Relaxed structures from a DFT study of interstitial O near the interface of amorphous Al2O3 on amorphous In3GaZn2O8

They can include metastable forms and reference structures, such as a clean host or a free molecule. Learned potentials proposed many of the starting structures, and made any amorphous part.

A periodic cell (Al52Ga10In30O159Zn20, charge +2), relaxed in r2SCAN:
271
Lattice="11 0 0 0 11 0 0 0 26.1985" pbc="T T T"
O 0.364 10.126 0.205
In 8.29 3.496 0.31
O 7.526 9.445 0.271
In 2.543 3.753 0.612
O 5.568 7.113 0.619
Zn 6.862 0.189 0.82
Zn 3.555 0.371 0.771
Ga 5.737 5.227 1.048
O 9.268 5.161 0.995
In 3.493 7.45 1.097
In 9.397 9.15 1.114
O 5.969 3.175 1.157
O 1.347 7.773 1.185
O 3.859 5.205 1.426
In 0.113 6.072 1.424
Zn 0.053 2.47 1.578
O 9.183 2.273 1.72
O 3.289 9.697 1.727
O 3.307 2.059 1.928
Zn 1.351 9.745 1.946
O 1.049 3.994 2.281
O 9.438 7.502 2.431
O 5.843 0.103 2.479
O 0.866 0.835 2.552
O 8.862 10.563 2.59
Zn 8.473 5.72 2.675
In 5.336 2.131 2.809
O 6.542 5.61 2.766
O 3.971 7.279 3.163
Zn 4.126 5.188 3.406
Ga 10.352 0.138 3.497
Ga 2.343 1.558 3.466
Zn 8.877 2.754 3.533
In 4.317 9.485 3.544
O 0.586 6.538 3.63
O 0.249 9.471 3.628
O 7.178 1.98 3.944
O 9.449 4.526 4.014
Ga 10.204 7.753 4.129
O 4.719 3.536 4.244
O 6.165 8.932 4.249
In 7.285 10.704 4.157
O 3.535 0.377 4.287
In 0.66 4.457 4.311
Zn 2.342 7.142 4.275
In 6.437 6.89 4.541
O 10.068 1.531 4.623
O 2.666 5.306 4.821
O 1.791 2.586 4.902
O 8.555 7.142 5.042
O 2.986 8.729 5.226
Zn 1.22 9.507 5.336
In 6.351 2.87 5.642
O 8.849 10.17 5.595
O 6.872 4.993 5.7
O 10.877 8.127 5.911
Zn 4.317 0.497 6.041
O 6.351 0.503 5.983
In 3.201 3.873 6.13
In 8.983 5.03 6.052
O 0.126 4.833 6.317
O 5.18 6.924 6.261
In 9.201 1.042 6.473
Zn 1.208 1.605 6.516
O 4.543 2.366 6.632
O 8.197 2.956 6.745
O 1.232 10.673 6.83
In 8.898 8.418 6.855
Zn 0.425 6.572 7.045
In 3.917 8.269 7.119
Zn 5.884 5.495 7.304
O 10.684 1.893 7.595
O 4.31 10.327 7.64
O 2.146 2.858 7.734
O 9.407 6.448 7.659
O 1.823 7.757 7.862
O 7.194 8.747 8.018
In 6.466 10.758 7.979
O 4.208 4.731 8.065
Ga 0.964 9.458 8.163
O 8.393 0.565 8.376
In 4.03 2.571 8.698
In 7.821 2.789 8.832
O 10.224 9.191 8.801
O 5.976 1.723 8.884
O 6.869 4.845 8.882
In 0.409 3.063 9.114
Zn 8.681 5.627 9.248
O 4.4 8.02 9.232
O 9.483 3.87 9.688
Zn 2.349 7.475 9.795
O 1.868 9.696 9.776
In 3.986 10.112 9.863
In 4.899 5.247 10.03
In 6.612 8.213 9.965
In 9.354 0.085 10.14
O 3.289 1.167 10.16
O 6.089 10.267 10.177
Ga 10.216 8.067 10.345
O 1.89 3.741 10.385
O 8.558 7.219 10.412
O 10.927 1.388 10.466
Zn 1.513 0.42 10.578
O 0.594 6.915 10.602
O 4.741 3.285 10.684
O 8.015 1.676 10.823
Zn 6.04 1.578 10.854
O 3.251 6.274 11.061
O 6.064 6.527 11.161
Ga 3.11 2.795 11.493
O 9.909 9.541 11.51
In 9.229 2.974 11.857
In 1.461 5.314 11.852
O 3.743 9.491 11.948
Zn 7.92 6.385 12.138
In 4.503 7.465 12.312
O 10.882 3.983 12.403
O 2.106 1.246 12.458
O 5.438 1.238 12.615
O 7.93 4.521 12.551
O 6.248 8.612 12.655
O 2.901 4.006 12.847
Zn 5.459 10.351 12.803
O 9.919 1.404 13.296
Ga 9.927 8.989 13.298
O 3.096 0.78 13.413
O 8.689 7.598 13.465
Ga 0.679 1.412 13.732
O 0.634 8.389 13.692
In 2.477 9.522 13.654
O 0.938 5.665 13.997
O 3.402 7.572 14.003
Al 10.952 4.242 14.133
Ga 5.853 2.074 14.198
O 5.647 3.913 14.183
Al 7.502 4.231 14.247
Zn 3.805 4.45 14.399
O 7.659 2.433 14.474
In 7.123 8.523 14.58
O 1.09 10.883 14.629
O 6.276 10.458 14.66
O 0.902 2.892 14.752
O 9.353 9.921 14.819
O 9.411 4.535 14.928
Al 0.741 7.105 14.917
In 9.051 1.073 15.244
O 7.244 5.718 15.315
O 3.007 9.411 15.717
O 10.181 7.253 15.812
O 5.191 1.587 15.903
O 4.014 5.775 15.889
Al 8.945 5.961 15.913
Al 3.611 7.654 15.854
O 5.59 7.695 15.932
O 1.888 6.903 16.209
Al 6.066 0.067 16.284
O 2.964 3.538 16.286
Al 9.73 8.945 16.305
Al 1.744 10.508 16.302
Al 5.74 5.862 16.373
Al 1.187 2.651 16.534
O 8.046 8.463 16.62
O 10.335 2.072 16.681
Al 2.334 5.212 16.691
O 7.748 0.395 16.798
O 2.009 1.135 16.871
Al 4.497 2.876 16.953
O 0.224 9.703 16.976
O 0.594 4.326 17.053
O 5.706 4.182 17.196
Al 9.732 3.57 17.44
O 5.444 9.853 17.395
O 8.845 5.144 17.48
Al 6.498 8.285 17.487
O 7.997 2.874 17.855
O 3.813 7.766 17.853
O 6.586 6.411 17.956
Al 7.23 4.459 18.104
O 2.535 10.252 18.225
Al 7.86 1.216 18.364
O 4.16 2.025 18.44
O 2.502 5.317 18.443
Al 4.044 9.415 18.361
Al 2.493 1.126 18.712
Al 0.783 9.617 18.709
O 1.373 2.574 18.788
Al 2.675 6.975 18.944
Al 1.074 4.379 19.091
O 6.42 0.598 19.194
O 10.145 3.5 19.23
O 1.281 7.993 19.18
O 6.788 8.562 19.244
O 10.111 9.097 19.324
O 9.281 0.884 19.379
O 10.995 5.745 19.514
O 0.745 0.216 19.581
Al 10.84 1.854 19.56
Al 7.173 6.83 19.683
O 7.467 4.752 19.866
Al 10.62 7.445 19.935
Al 5.017 1.548 19.954
Al 9.383 5.042 20.033
O 8.881 6.818 20.062
O 4.489 9.378 20.15
Al 6.338 10 20.312
Al 9.432 10.365 20.298
O 3.311 0.887 20.398
O 3.409 6.795 20.531
O 5.861 2.853 20.935
O 1.824 4.303 20.877
O 5.897 6.41 20.864
O 7.926 10.218 21.105
O 0.396 1.921 21.293
Al 6.08 4.661 21.299
Al 4.786 7.779 21.293
O 5.513 0.376 21.418
Al 0.907 0.205 21.49
Al 3.746 10.492 21.503
Al 2.924 5.497 21.606
O 2.032 9.837 21.564
O 9.742 4.67 21.738
O 0.116 7.431 21.654
O 10.368 10.416 21.772
O 6.129 8.783 21.97
Al 1.369 3.098 22.087
O 4.332 4.58 22.191
Al 6.404 1.714 22.258
Al 1.682 8.174 22.412
Al 0.115 5.753 22.576
O 3.599 8.282 22.59
O 8.098 2.151 22.691
Al 7.535 9.505 22.67
O 7.132 4.788 22.81
O 1.889 6.326 22.766
Al 8.687 3.878 22.917
O 2.762 2.4 22.976
O 0.681 4.074 23.321
O 3.926 10.895 23.333
O 0.975 0.433 23.46
Al 4.112 3.41 23.512
O 8.97 8.855 23.486
Al 10.43 9.982 23.462
O 7.008 10.979 23.648
O 5.552 2.373 23.684
Al 2.613 0.882 23.899
O 0.729 8.805 23.883
O 10.103 5.954 24.002
O 4.994 6.404 24.071
Al 8.329 1.219 24.234
Al 6.539 5.717 24.228
Al 4.112 7.862 24.211
Al 5.352 10.741 24.379
Al 9.275 7.374 24.492
O 9.773 0.279 24.588
O 9.269 3.492 24.559
O 7.561 7.059 24.843
O 5.353 9.041 24.833
Al 10.964 4.078 24.917
O 3.987 3.393 25.291
Al 0.463 0.701 25.358
O 2.792 8.027 25.352
O 2.291 0.764 25.585
Al 5.655 2.579 25.599
O 6.563 4.556 25.567
O 7.419 1.744 25.662
Al 1.004 8.443 25.651
O 5.147 0.738 25.841
O 0.337 2.446 25.819
Al 6.538 8.16 25.826
O 10.237 7.838 25.886
O 1.039 5.024 25.988

A periodic cell (Al52Ga10In30O159Zn20), relaxed in r2SCAN:
271
Lattice="11 0 0 0 11 0 0 0 26.1985" pbc="T T T"
O 0.339 10.071 0.209
O 7.539 9.469 0.251
In 8.232 3.511 0.402
In 2.553 3.735 0.645
O 5.536 7.157 0.615
Zn 6.937 0.238 0.806
Zn 3.607 0.338 0.783
O 9.241 5.173 0.978
Ga 5.727 5.266 1.036
In 3.465 7.452 1.092
In 9.4 9.115 1.083
O 5.974 3.188 1.15
O 1.32 7.737 1.156
O 3.853 5.213 1.412
In 0.099 6.03 1.411
Zn 0.047 2.396 1.635
O 9.177 2.232 1.705
O 3.28 9.67 1.73
O 3.299 2.032 1.919
Zn 1.346 9.731 1.955
O 1.044 3.955 2.261
O 5.856 0.109 2.424
O 9.459 7.484 2.393
O 0.871 0.777 2.582
O 8.871 10.523 2.574
O 6.553 5.632 2.724
Zn 8.485 5.712 2.691
In 5.333 2.119 2.796
O 3.956 7.265 3.147
Zn 4.141 5.199 3.414
Ga 10.329 0.077 3.549
Ga 2.351 1.529 3.478
Zn 8.881 2.732 3.528
In 4.313 9.455 3.547
O 0.588 6.502 3.59
O 0.259 9.429 3.625
O 7.171 1.97 3.922
O 9.467 4.508 3.995
Ga 10.223 7.729 4.1
In 7.291 10.708 4.139
O 4.73 3.54 4.203
O 6.184 8.93 4.194
O 3.582 0.369 4.265
In 0.671 4.426 4.3
Zn 2.325 7.122 4.263
In 6.468 6.891 4.524
O 10.065 1.528 4.601
O 2.664 5.29 4.803
O 1.795 2.574 4.89
O 8.58 7.143 4.997
O 2.958 8.717 5.191
Zn 1.206 9.502 5.365
O 8.917 10.188 5.533
In 6.342 2.877 5.616
O 6.911 4.988 5.624
O 10.894 8.091 5.88
Zn 4.358 0.465 6.035
O 6.4 0.494 5.979
In 9.001 4.991 6.049
In 3.174 3.881 6.16
O 5.164 6.882 6.17
O 0.145 4.845 6.289
In 9.208 1.059 6.481
Zn 1.203 1.617 6.545
O 4.536 2.346 6.574
O 8.152 2.958 6.74
In 8.941 8.422 6.814
O 1.172 10.681 6.847
Zn 0.429 6.565 7.049
In 3.922 8.203 7.059
Zn 5.924 5.484 7.247
O 10.63 2.087 7.496
O 9.412 6.429 7.641
O 4.372 10.219 7.55
O 2.16 2.854 7.754
O 1.818 7.762 7.848
O 7.21 8.721 7.906
O 4.212 4.723 7.972
In 6.496 10.748 7.983
Ga 0.961 9.482 8.197
O 8.424 0.546 8.385
In 4.06 2.546 8.652
In 7.809 2.797 8.835
O 10.209 9.159 8.758
O 6.003 1.72 8.884
O 6.857 4.867 8.862
In 0.406 3.086 9.1
O 4.483 7.897 9.139
Zn 8.668 5.612 9.228
O 3.448 0.965 9.837
O 9.453 3.875 9.752
Zn 2.222 7.533 9.798
In 6.615 8.118 9.824
O 1.869 9.636 9.81
In 4.027 9.993 9.796
In 4.774 5.355 9.909
O 6.132 10.148 10.137
In 9.328 0.151 10.21
O 10.989 1.333 10.311
O 1.812 3.997 10.334
Ga 10.12 8.104 10.316
O 8.505 7.199 10.395
Zn 1.696 0.532 10.529
O 4.637 3.37 10.624
O 0.48 6.957 10.624
O 7.946 1.703 10.827
Zn 5.912 1.6 10.862
O 3.18 6.408 11.025
O 6.018 6.493 11.132
Ga 3.043 3.116 11.517
O 9.807 9.537 11.511
In 9.117 3.023 11.873
In 1.355 5.452 11.859
O 3.774 9.518 11.96
O 2.184 1.631 12.078
Zn 7.819 6.448 12.156
In 4.515 7.459 12.305
O 10.936 3.795 12.455
O 5.401 1.217 12.652
O 7.979 4.596 12.664
O 6.264 8.544 12.714
Zn 5.533 10.327 12.765
O 2.912 4.349 12.862
O 9.943 1.385 13.131
Ga 0.729 1.864 13.137
Ga 9.881 8.981 13.291
O 8.703 7.551 13.502
In 2.467 9.443 13.592
O 0.595 8.463 13.756
O 1.487 0.272 13.937
O 0.675 5.783 13.893
O 3.402 7.546 14.002
Ga 5.957 1.987 14.206
O 5.693 3.839 14.237
Al 10.889 4.274 14.17
Al 7.517 4.205 14.333
Zn 3.888 4.468 14.418
O 7.761 2.398 14.478
In 7.138 8.54 14.609
O 0.88 2.92 14.677
O 6.273 10.461 14.682
O 9.232 9.855 14.818
Al 0.676 7.143 14.941
O 9.405 4.513 15.081
O 0.607 10.95 15.052
In 9.287 1.029 15.152
O 7.236 5.707 15.379
O 2.885 9.404 15.689
O 5.268 1.578 15.939
O 4.024 5.784 15.93
O 10.164 7.277 15.886
Al 3.582 7.648 15.851
Al 8.916 6.005 15.993
O 5.572 7.706 15.957
O 3.008 3.521 16.23
O 1.873 6.839 16.16
Al 6.149 0.066 16.311
Al 9.69 8.968 16.35
Al 1.189 2.609 16.404
Al 5.734 5.878 16.42
Al 1.709 10.504 16.432
O 10.377 2.074 16.679
Al 2.353 5.173 16.697
O 8.03 8.417 16.671
O 7.851 0.366 16.778
O 2.065 1.167 16.907
Al 4.531 2.866 16.942
O 0.649 4.284 17.024
O 0.164 9.694 17.088
O 5.709 4.19 17.222
Al 9.751 3.582 17.386
O 5.435 9.864 17.407
Al 6.471 8.285 17.51
O 8.855 5.171 17.559
O 8.015 2.882 17.814
O 3.764 7.787 17.849
O 6.561 6.423 17.991
Al 7.232 4.445 18.123
O 2.509 10.264 18.242
Al 7.906 1.22 18.323
O 2.513 5.311 18.45
Al 4.027 9.428 18.369
O 4.193 2.068 18.46
Al 2.535 1.19 18.729
Al 0.757 9.619 18.795
O 1.409 2.583 18.899
Al 2.662 6.969 18.966
Al 1.075 4.376 19.096
O 6.448 0.622 19.157
O 10.165 3.502 19.183
O 1.284 7.999 19.222
O 6.773 8.568 19.262
O 9.29 0.91 19.389
O 10.098 9.093 19.402
O 0 5.762 19.456
O 0.716 0.214 19.64
Al 10.853 1.871 19.584
Al 7.169 6.834 19.702
O 7.456 4.744 19.877
Al 5.06 1.573 19.967
Al 9.393 5.04 19.962
Al 10.608 7.434 19.962
O 8.874 6.808 20.063
O 4.478 9.386 20.148
Al 6.338 10.028 20.295
Al 9.438 10.402 20.321
O 3.334 0.901 20.393
O 3.404 6.798 20.552
O 1.798 4.352 20.924
O 5.896 6.417 20.885
O 5.883 2.856 20.976
O 7.918 10.246 21.094
O 0.376 1.936 21.331
Al 6.104 4.659 21.319
Al 4.787 7.793 21.302
O 5.532 0.391 21.388
Al 0.888 0.223 21.537
Al 3.746 10.51 21.493
O 9.807 4.643 21.645
O 2.023 9.856 21.575
Al 2.913 5.526 21.662
O 0.1 7.432 21.669
O 10.34 10.452 21.815
O 6.118 8.81 21.979
Al 1.342 3.124 22.106
O 4.332 4.596 22.21
Al 6.475 1.695 22.305
Al 1.655 8.176 22.413
Al 0.083 5.759 22.552
O 3.581 8.296 22.586
O 8.138 2.289 22.692
Al 7.505 9.584 22.672
O 7.15 4.86 22.829
O 1.862 6.329 22.828
O 2.739 2.428 23.002
Al 8.78 4.084 22.977
O 3.945 10.929 23.306
O 0.62 4.069 23.358
O 0.992 0.452 23.473
Al 4.115 3.416 23.514
O 8.914 8.887 23.5
Al 10.374 9.984 23.486
O 6.991 0.091 23.58
O 5.556 2.398 23.689
O 9.787 5.874 23.801
Al 2.631 0.888 23.905
O 0.699 8.825 23.879
O 4.955 6.435 24.079
Al 6.502 5.757 24.233
Al 4.099 7.908 24.21
Al 8.511 1.503 24.267
Al 9.196 7.363 24.443
Al 5.376 10.799 24.357
O 9.791 0.318 24.605
O 9.309 3.346 24.6
O 5.346 9.094 24.821
O 7.503 7.098 24.861
Al 0.03 3.866 24.983
O 3.974 3.387 25.297
O 2.775 8.051 25.344
Al 0.508 0.617 25.369
O 2.329 0.642 25.582
Al 5.655 2.586 25.592
O 6.549 4.591 25.566
Al 0.985 8.414 25.634
O 7.427 1.781 25.657
O 5.159 0.764 25.833
O 10.226 7.773 25.807
Al 6.508 8.21 25.835
O 0.429 2.342 25.87
O 1.003 4.964 25.971

A periodic cell (Al52Ga10In30O159Zn20, charge -1, net moment 1 μB), relaxed in r2SCAN:
271
Lattice="11 0 0 0 11 0 0 0 26.1985" pbc="T T T"
O 7.547 9.476 0.236
O 0.342 10.071 0.199
In 8.247 3.522 0.388
In 2.56 3.741 0.641
O 5.55 7.169 0.632
Zn 6.953 0.242 0.808
Zn 3.614 0.334 0.774
O 9.23 5.182 1.012
Ga 5.736 5.274 1.047
O 5.982 3.191 1.143
In 3.47 7.453 1.097
O 1.317 7.734 1.149
In 9.402 9.107 1.073
O 3.858 5.216 1.413
In 0.093 6.03 1.412
Zn 0.048 2.408 1.621
O 9.179 2.239 1.703
O 3.279 9.67 1.734
O 3.296 2.031 1.909
Zn 1.343 9.723 1.95
O 1.044 3.965 2.258
O 5.855 0.109 2.416
O 9.45 7.488 2.396
O 0.865 0.785 2.562
O 8.853 10.521 2.558
Zn 8.466 5.721 2.725
In 5.341 2.117 2.785
O 6.532 5.629 2.752
O 3.925 7.257 3.159
Zn 4.131 5.184 3.424
Ga 10.322 0.083 3.509
Ga 2.344 1.54 3.471
Zn 8.867 2.719 3.531
O 0.573 6.5 3.597
O 0.241 9.431 3.615
In 4.279 9.444 3.573
O 7.162 1.96 3.939
O 9.446 4.493 4.013
Ga 10.197 7.723 4.111
In 7.263 10.694 4.145
O 4.726 3.52 4.186
O 6.156 8.911 4.192
O 3.543 0.361 4.268
In 0.656 4.424 4.303
Zn 2.31 7.109 4.294
O 10.044 1.498 4.598
In 6.428 6.877 4.578
O 2.661 5.275 4.818
O 1.775 2.577 4.883
O 8.55 7.119 4.994
O 2.931 8.716 5.212
Zn 1.173 9.493 5.362
In 6.301 2.875 5.626
O 8.848 10.159 5.556
O 6.866 4.991 5.687
O 10.853 8.083 5.884
Zn 4.294 0.501 6.048
O 6.321 0.474 5.963
In 8.974 4.953 6.072
In 3.118 3.912 6.238
O 5.107 6.883 6.221
O 0.134 4.846 6.287
In 9.185 1.029 6.48
Zn 1.165 1.606 6.522
O 4.498 2.378 6.602
O 8.113 2.931 6.743
In 8.892 8.391 6.838
O 1.069 10.672 6.834
Zn 0.395 6.557 7.072
In 3.874 8.227 7.113
Zn 5.857 5.479 7.317
O 10.59 2.107 7.456
O 9.37 6.395 7.646
O 4.278 10.277 7.586
O 2.124 2.812 7.757
O 1.78 7.746 7.855
O 7.138 8.68 7.908
In 6.44 10.725 7.962
O 4.163 4.715 8.067
Ga 0.899 9.451 8.179
O 8.375 0.516 8.368
In 4.007 2.528 8.707
O 10.151 9.102 8.758
O 5.964 1.697 8.882
In 7.79 2.768 8.852
O 6.818 4.836 8.919
In 0.363 2.997 9.124
O 4.389 7.964 9.187
Zn 8.643 5.586 9.257
O 9.431 3.846 9.736
O 1.802 9.638 9.768
Zn 2.262 7.535 9.85
In 6.545 8.125 9.855
In 3.967 10.068 9.851
O 3.292 1.051 10.015
In 4.796 5.221 10.061
O 6.103 10.174 10.089
In 9.254 0.059 10.189
O 10.888 1.264 10.294
Ga 10.141 8.032 10.332
O 1.799 3.72 10.414
O 8.482 7.186 10.404
O 0.509 6.882 10.605
Zn 1.523 0.386 10.657
O 4.616 3.252 10.688
O 7.979 1.675 10.846
Zn 5.973 1.542 10.864
O 3.178 6.296 11.054
O 5.993 6.525 11.185
O 9.85 9.496 11.508
Ga 3 2.731 11.563
O 3.588 9.394 11.842
In 9.167 2.966 11.93
In 1.407 5.294 11.859
Zn 7.831 6.394 12.158
O 2.055 1.283 12.306
In 4.434 7.483 12.328
O 10.771 4.053 12.481
O 5.422 1.251 12.623
O 7.912 4.55 12.681
O 2.894 4.068 12.832
O 6.115 8.65 12.789
Zn 5.278 10.367 13.031
O 9.978 1.414 13.28
Ga 9.926 8.943 13.298
O 8.66 7.578 13.477
Ga 0.802 1.425 13.607
In 2.437 9.553 13.638
O 0.626 8.362 13.695
O 0.94 5.655 14.039
O 3.341 7.591 14.036
O 3.838 0.043 14.206
Al 10.97 4.227 14.211
Ga 5.891 1.909 14.251
O 5.593 3.784 14.291
Al 7.358 4.17 14.304
Zn 3.773 4.378 14.415
O 7.7 2.417 14.489
In 7.148 8.598 14.585
O 1.063 10.914 14.605
O 0.962 2.873 14.73
O 6.57 10.616 14.731
O 9.377 9.883 14.819
Al 0.78 7.104 14.941
In 9.13 1.04 15.212
O 9.56 4.455 15.267
O 7.271 5.635 15.393
O 10.213 7.263 15.836
O 2.936 9.351 15.836
O 4.031 5.775 15.889
Al 3.599 7.646 15.861
O 5.614 7.696 15.933
Al 8.957 5.996 15.999
O 5.362 1.601 16.054
Al 1.718 10.551 16.232
O 3.026 3.515 16.285
O 1.9 6.875 16.259
Al 9.754 8.955 16.32
Al 6.23 0.09 16.377
Al 5.738 5.875 16.404
Al 1.226 2.627 16.495
O 8.078 8.413 16.631
O 10.399 2.061 16.681
Al 2.383 5.191 16.703
O 7.925 0.358 16.886
O 2.047 1.131 16.896
Al 4.559 2.882 16.985
O 0.688 4.314 17.046
O 0.238 9.741 16.984
Al 9.776 3.644 17.262
O 5.703 4.224 17.268
O 5.496 9.852 17.395
Al 6.519 8.277 17.49
O 8.886 5.235 17.61
O 8.031 2.93 17.77
O 3.856 7.759 17.879
O 6.593 6.438 17.977
Al 7.255 4.491 18.116
Al 4.059 9.428 18.322
O 2.577 10.296 18.327
Al 7.93 1.297 18.368
O 4.179 2.068 18.484
O 2.557 5.312 18.46
Al 2.537 1.154 18.728
Al 0.825 9.654 18.704
O 1.429 2.589 18.833
Al 2.686 6.981 18.944
O 10.194 3.535 19.124
Al 1.086 4.392 19.055
O 6.454 0.668 19.156
O 1.31 8.027 19.173
O 6.814 8.585 19.247
O 10.134 9.129 19.311
O 9.298 0.966 19.43
O 0.042 5.793 19.446
Al 10.866 1.907 19.539
O 0.724 0.238 19.593
Al 7.196 6.856 19.694
O 7.469 4.77 19.876
Al 9.422 5.068 19.897
Al 10.642 7.473 19.914
Al 5.051 1.597 19.981
O 8.906 6.839 20.038
O 4.521 9.41 20.138
Al 6.362 10.051 20.266
Al 9.471 10.412 20.277
O 3.321 0.944 20.444
O 3.406 6.827 20.55
O 1.816 4.353 20.905
O 5.911 6.444 20.874
O 5.89 2.883 20.975
O 7.949 10.249 21.065
O 0.407 1.949 21.293
Al 6.124 4.686 21.305
Al 4.802 7.821 21.283
O 5.556 0.413 21.385
Al 0.922 0.234 21.475
Al 3.767 10.524 21.478
O 9.815 4.664 21.6
Al 2.921 5.537 21.638
O 0.12 7.466 21.631
O 2.048 9.861 21.558
O 10.378 10.452 21.77
O 6.137 8.825 21.988
Al 1.357 3.134 22.087
O 4.342 4.619 22.209
Al 6.486 1.725 22.296
Al 1.674 8.186 22.387
Al 0.083 5.78 22.5
O 3.598 8.299 22.586
Al 7.533 9.604 22.647
O 8.15 2.311 22.684
O 7.161 4.879 22.825
O 1.86 6.335 22.805
O 2.743 2.448 23.015
Al 8.805 4.119 22.956
O 0.61 4.076 23.331
O 3.963 10.939 23.296
Al 10.414 10.01 23.448
O 1 0.452 23.452
Al 4.124 3.437 23.511
O 8.943 8.913 23.478
O 7.015 0.104 23.574
O 5.567 2.417 23.686
O 9.782 5.899 23.75
Al 2.638 0.891 23.886
O 0.717 8.828 23.865
O 4.963 6.438 24.112
Al 8.511 1.504 24.25
Al 6.516 5.768 24.233
Al 4.106 7.912 24.209
Al 5.393 10.803 24.346
Al 9.207 7.386 24.413
O 9.806 0.332 24.581
O 9.319 3.374 24.593
O 7.516 7.118 24.848
O 5.345 9.103 24.826
Al 0.047 3.859 24.961
O 3.987 3.4 25.297
O 2.782 8.049 25.346
Al 0.518 0.616 25.355
O 2.339 0.635 25.566
O 7.44 1.79 25.65
Al 5.664 2.59 25.588
O 6.569 4.611 25.574
Al 0.989 8.412 25.62
O 5.17 0.768 25.824
O 10.231 7.77 25.792
Al 6.511 8.215 25.83
O 0.44 2.34 25.858
O 1 4.961 25.965
